DFT results

bare α-Al2O3(0001), F atom (bonded to Al of the surface; F-surface Al 1.64 Å) of the adsorbed product of the step WF5* → WF4* + F* (earlier: WF6 dissociates at its bond to F), coverage 0.73 per nm² | r²SCAN+rVV10 (remark: the product may have lower forms) | height z (z = 0 at the top heavy atom of the adsorbate-free surface): 2.4 Å